Simulation summary

Experiment gives TaN (hexagonal) a formation enthalpy of -251 kJ/mol, or -1.3 eV/atom (298 K). When δ-TaN is calculated with r2SCAN+rVV10, the formation energy per atom is -1.05 eV atom⁻¹.